Computed values

Calculations on monoclinic Na<sub>3</sub>MnI<sub>2</sub>Cl<sub>3</sub> in P2/m, no. 10 with r²SCAN+U yield a D<sub>calc</sub> of 3.25 g/cc and an E<sub>compound</sub> − E<sub>competing</sub> phases of 44 meV/atom. With DFT-r2SCAN, we obtain for tetragonal Ac<sub>12</sub>Ni<sub>2</sub>Sn<sub>3</sub> intermetallic in I4/mmm, no. 139 a D<sub>calc</sub> of 8.48 g/cc, an E<sub>compound</sub> − E<sub>competing</sub> phases of 105 meV/atom, an energy of cohesion of 3.92 eV per atom and an electronic DOS g(E<sub>F</sub>) of 0.94 per eV per atom. With DFT-r2SCAN, we obtain for rhombohedral Zr<sub>2</sub>Cu<sub>4</sub>Zn intermetallic in R-3m, no. 166 a ΔH<sub>f</sub> of -0.16 eV per atom. Calculations on rhombohedral potassium barium tin iodide (K<sub>2</sub>BaSnI<sub>6</sub>) in R3, no. 146 with DFT-r2SCAN yield a magnetic moment of 0.00 μ_B/atom. With a test of r²SCAN's magnetic order (no splitting calculated), we obtain for RbFe2S3 in Cmcm a mean AM spin splitting at the HSE06 level of 0.000 eV. Calculations on hexagonal barium beryllium silicide (BaBeSi) in P6<sub>3</sub>/mmc, no. 194 (compare: mixture) with PBEsol against the same mixture yield a formation energy with respect to competing phases (PBEsol) of 143 meV/atom. With DFT-r2SCAN, we obtain for orthorhombic Pb<sub>4</sub>MgTiNb<sub>2</sub>O<sub>12</sub> in Pmm2, no. 25 a magnetic moment of 0.00 μ_B/atom. Calculations on monoclinic potassium manganese iodide (K<sub>2</sub>MnI<sub>4</sub>) in P2<sub>1</sub>/m, no. 11 with r²SCAN+rVV10 yield a ΔH<sub>f</sub> of -1.30 eV per atom. Calculations on monoclinic FeCrO<sub>2</sub>(OH)<sub>2</sub> in P2<sub>1</sub>/c, no. 14 with DFT-r2SCAN yield a magnetic moment of 0.00 μ_B/atom. With DFT-r2SCAN, we obtain for rhombohedral potassium bismuth oxide (KBiO<sub>2</sub>) in R-3m, no. 166 a ΔH<sub>f</sub> of -1.37 eV per atom. As measured, MnO (R-3m) has an ordered moment of 4.7 μB (NaCl type, rhombohedrally distorted, for Mn). Calculations on MnO in R-3m with DFT-PBE yield a maximum magnetic moment on an individual atom of 4.04 μ_B, a μ<sub>0M</sub> of 0.00 T and a lowest energy among non-FM spin configurations, referenced to FM of -163 meV per magnetic atom. With DFT-r2SCAN, we obtain for tetragonal ZrFe<sub>4</sub>Be<sub>4</sub>Al<sub>4</sub> intermetallic in I4/mmm, no. 139 a magnetic moment of 0.60 μ_B/atom.